Computed values

Task: estimate the HSE06 (partly with r²SCAN force constants) + T-matrix and Boltzmann transport result for the point defect Li_C in 3C-carborundum (charge +1, 2 unpaired electrons, Li relaxed off the site, like an interstitial beside a vacancy, no free-carrier scattering, 1e20 defects/cm³) (remark: the same calculation in r2SCAN missed its lab check on dopants that give free carriers; the defect's scattering is probably a little low; leaves out scattering by the defect's spin or reorientation; may not be converged in the phonon mesh; from a small supercell, whose images affect the defect strongly; rough, as a distortion around the defect is nearly unstable).
Answer: lattice thermal conductivity at 300 K with defect scattering from force-constant changes only 88.8 W/m-K

Q: What does RPBE ΔSCF on r²SCAN+rVV10 geometries give for an N atom (bonded to H and 2 C, and to Si of the surface) of intact adsorbed HNEtMe on clean CoSi2(111) with the surface stacking sequence Si/Co/Si (coverage 0.91 per nm²) (remark: its lab check passed, but had no case like this)?
A: The binding energy of the N 1s photoemission line (zero at the Fermi level, calibrated using one measured line) is 400.64 eV.

Q: What does r2SCAN meta-GGA give for interstitial O near the Al2SiO5/GaN(0001) interface (0.0 Å into the amorphous Al2SiO5 from interface 2, the N face, (000-1), of GaN against Al2SiO5, bonded to 1 Al + 3 Ga at charge +2, bonded to 1 Ga + 2 Si at charge -2) (remark: one site in one model; a metastable level in HSE06; includes a wider rearrangement of the stack; the defect moves or rebonds away from this site; its depth differs with its charge; the same calculation in HSE06 missed its lab check)?
A: The +2/+1 trap level above the GaN valence band edge is 2.15 eV.

Q: What does HSE06 hybrid DFT give for Hf on La's site next to a vacancy of La in hexagonal La2O3 in P-3m1 (charge +1, spin 1/2, about C1 symmetry, nucleus: La with 7 O at 2.26 to 2.81 Å, 3.35 Å from the atom with the most spin) (remark: a lower, rearranged state exists; the isotropic part lacks core polarization)?
A: The A_iso(¹³⁹La) is 12.5 MHz and the lanthanum-139 axial hyperfine parameter b (with A∥ = a + 2b) is 9.85 MHz.

Q: What does a mean-field microkinetic model on rev-vdW-DF2 (worse than guessing on published processes) give for thermal ALD of Ni on Ni(111) using Ni(CO)4 and HCHO (doses: 10 Pa for 2 s then 100 Pa for 10 s, with 5 s purges) (remark: this model missed its lab check; may miss an oxide, with no Hubbard U; the model has no sink for the precursor's carbon, so any that stays limits growth; saturation is unsure, as dense layers rebuild the surface; unlimited, CVD-like growth from an endless supply of gas, with solid C favoured)?
A: The net Ni GPC at 100 °C is 3.4 atoms/nm², the net Ni GPC at 200 °C is 2000 atoms/nm² and the net Ni GPC at 400 °C is 160000 atoms/nm².

Q: What does rev-vdW-DF2 give for an ordered monolayer of the carboxylic acid C7H5F9O2 (R-COOH → RCOO* + H*, R = 1H,1H,2H,2H-perfluorohexyl, H* on a surface anion) on pristine m-HfO2(-111) (2.29 molecules per nm², 1 per cell) (remark: this kind of calculation missed its lab check)?
A: The d_SAM (top uncoated-surface atom to top adsorbate atom, excl. H) is 6.5 Å.

Q: What does rev-vdW-DF2 give for the Rh(CH2CHCH2)(CO)2* + O* → Rh(CH2CHCH2)(CO)* + CO2* step on the (100) surface of Rh (remark: this method puts whole depositions too far uphill)?
A: The reaction energy for separately adsorbed reactants and products is 0.43 eV.

Q: What does G0W0@ωB97X-D3(BJ)//ωB97X-D3(BJ) give for gaseous BCl3(thf) (name: trichloro(tetrahydrofuran)boron)?
A: The ionisation energy of occupied level 7, counted from the highest, degenerate levels grouped is 13.3 eV, the ionisation energy of occupied level 8, counted from the highest, degenerate levels grouped is 13.6 eV, the ionisation energy of occupied level 9, counted from the highest, degenerate levels grouped is 14.0 eV, the ionisation energy of occupied level 10, counted from the highest, degenerate levels grouped is 14.9 eV, the ionisation energy of occupied level 11, counted from the highest, degenerate levels grouped is 15.7 eV and the ionisation energy of occupied level 12, counted from the highest, degenerate levels grouped is 16.3 eV.

Task: estimate the optB88-vdW//rev-vdW-DF2 result for the reaction AlH2(acac)* → AlH(acac)* + H* on Al-terminated NiAl(100) (acac: acetylacetonate) (remark: the same calculation in rev-vdW-DF2 missed its lab check).
Answer: transition-state energy referenced to the vapor-phase reactant -3.46 eV

Q: What does HSE06 on r²SCAN geometries give for an O vacancy holding one H (charge 0; as H on metal; the missing O was bonded to 2 Ga and 1 Zn; nearest metals Ga at 1.7 Å, Ga at 1.9 Å, Zn at 2.3 Å, Zn at 3.0 Å and Zn at 3.3 Å) in amorphous gallium-zinc oxide (1:1 Ga:Zn) (remark: not checked against measurements; a learned potential made the glass; it may ionize in a larger cell; this form is never the stable one in HSE06)?
A: The root-mean-square width of the entire electron spin resonance spectrum arising from indium, gallium and hydrogen hyperfine interactions is 48.5 mT, the rms width of the whole ESR spectrum from In, Ga and H hyperfine coupling with the dominant nucleus omitted is 27.8 mT and the PR_spin (fraction of cell, ≈160 atoms) is 0.049.

Q: What does HSE06 hybrid DFT give for a normal Ge–Ge bond close to the interface between a nitrided GeO2 film and a (001)-oriented Ge substrate (0.1 Å into the amorphous GeO2 from interface 2, at a site bonded to 3 Ge + 1 O) (remark: one site in one model)?
A: The total spin magnetisation in charge state -1 is 1 μ_B, the shortest distance across the site, Ge-Ge (charge state -1) is 2.49 Å and the peak single-atom spin from Hirshfeld population analysis, on Ge, in the -1 charge state is 0.32 μ_B.

Q: What does transition-state theory on RPBE//r²SCAN+rVV10 give for the reaction WF6 → WF5* + F* (dissociative adsorption) on (0001)-oriented SiO2 in the α-quartz phase with an uncovered, siloxane-bridged surface (1.44 nm² cell) (remark: r2SCAN+rVV10 missed its lab check on barriers; may be largely strain)?
A: The log10 of the reaction rate per free site (s⁻¹) from the gas phase at 1 Torr and 100 °C is -47.0, the log10 of the reaction rate per free site (s⁻¹) from the gas phase at 1 Torr and 200 °C is -36.9, the log10 of the reaction rate per free site (s⁻¹) from the gas phase at 1 Torr and 300 °C is -30.3 and the log10 of the reaction rate per free site (s⁻¹) from the gas phase at 1 Torr and 400 °C is -25.6.